First-principles data

| formula | symmetry | method | computed band gap [eV] | lab value |
|---|---|---|---|---|
| LaNb₃Ga₂B₄ | C2/m, monoclinic | DFT-r2SCAN | 0.00 | - |
| SiTe2 | Ibam | DFT-r2SCAN | 0.66 | - |
| PdV₄O₉ | P4/n, tetragonal | r2SCAN+U | 1.15 | - |
| Ni₂RhIn₃ | Cmmm, orthorhombic | DFT-r2SCAN | 0.00 | - |
| Sn₄Si | P2/m, monoclinic | DFT-r2SCAN | 0.00 | - |
| Fe3N | C2221 | DFT-r2SCAN | 0.00 | - |
| AgCu₂SbO₄ | Amm2, orthorhombic | r2SCAN+rVV10 | 0.00 | - |
| AlF₃ | I4₁32, cubic | DD-r2SCANH | 15.82 | AlF3 (R-3c): band gap 11.0 eV (approximate value) |
| Pa₂Ti₂Sn₄O₁₃ | P1, triclinic | DFT-HSE06 | 2.39 | - |
| Rb3Cu2Cl9 | C2/c | DFT-HSE06 | 1.84 | - |
| rocksalt ZnO | - | DFT-r2SCAN | 1.57 | ZnO (phase not stated): band gap 3.4 eV (Zn-excess phosphor) |
| Cr2RuS5 | C2/c | r2SCAN+rVV10 | 0.42 | - |
| CaBi₂SiO₆ | P1, triclinic | DFT-r2SCAN | 3.19 | - |
| VMn₂C | Pnma, orthorhombic | DFT-r2SCAN | 0.00 | - |
| GaAl₂BN₄ | Pc, monoclinic | DFT-r2SCAN | 2.59 | - |
| Sn3MoO6 | P21/c | DFT-r2SCAN | 0.00 | - |